| Crystal | Space group | System | observed | Method | Remark | Result |
|---|---|---|---|---|---|---|
| thortveitite-type Zn2V2O7 | - | - | - | HSE06 | - | calculated band-gap energy 3.66 eV |
| AgO2 | Fd-3m | - | - | PET-OMat-S (machine-learned potential) | - | volume per atom 15.8 Å³/atom |
| SiGe5N8 | Pm | -0.8% biaxial strain parallel to (001) | - | PBE | - | electron effective mass 0.28 m₀ |
| In2GaAl3N6 | P31m | +1.2% uniaxial strain along [0001] | - | PBE | - | lattice parameter a 5.675 Å; unit-cell parameter c 5.423 Å; volumetric mass density 5.097 g/cm3; mean nearest-neighbour (NN) spacing 1.959 Å; shortest center-to-vertex distance in the N coordination polyhedron 1.898 Å; d_max from N to its first coordination shell 2.203 Å |
| Y2MnCoO6 | P-6m2 | - | - | HSE06 | not the ground state | magnetic moment per atom 0.60 μB/atom |
| willemite-II Si3N4 | - | strained +1.12% in shear between [001] and [110] | unstrained Si3N4 (amorphous): static permittivity 7.5 (298 K) | PBE | - | static k value 9.4 |
| SiSnGe2O8 | Cmmm | - | - | HSE06 | - | calculated band-gap energy 3.73 eV |
| IrRh4Al5 | P4/m | - | - | PBEsol | - | heat of formation -1.07 eV/atom |
| CdZnO2 | Pmc2_1 | [100] axis strained uniaxially by +1% | - | PW91 | - | volume per atom 14.2 Å³/atom |
| Ti2Ta2Co5Ni | P4mm | [001] axis strained uniaxially by -2% | - | PET-OMat-S (machine-learned potential) | - | energy relative to the unstrained structure 3.243 meV per atom; uniaxial stress σ (positive in tension) -3.809 GPa |
| In3PAs2 | P3m1 | - | - | PET-OMAD-S (machine-learned potential) | - | stiffness matrix element C44 22.61 GPa; ν_H 0.297; H_V (empirical estimate) 3.986 GPa; polycrystalline longitudinal sound velocity 4.138 km s⁻¹; polycrystalline transverse sound velocity 2.225 km s⁻¹; Debye characteristic temperature from elastic data 245.7 K |
| PbZnS2 | P-6m2 | - | - | optB88-vdW | - | heat of formation -0.60 eV/atom |
| In6Te7 | P2_1/m | - | - | PET-OMAD-S (machine-learned potential) | - | modulus of rigidity (Hill average) 13.23 GPa; Young's modulus (Voigt–Reuss–Hill average) 34.91 GPa; ν_H 0.319; polycrystalline longitudinal sound velocity 2.717 km s⁻¹; polycrystalline transverse sound velocity 1.401 km s⁻¹; Debye characteristic temperature from elastic data 150.3 K |
| Cd6S5Se | P3m1 | - | - | Stillinger-Weber (force field) | - | volume per atom 25.3 Å³/atom |
| FeCoB2 | I-4m2 | -2.25% biaxial strain parallel to (001) | - | MACE-MPA-0 (machine-learned potential) | - | volume per atom 7.6 Å³/atom |
| Sn3SiO8 | Cmmm | at p = 15 GPa | - | AM05 | - | calculated band-gap energy 1.75 eV |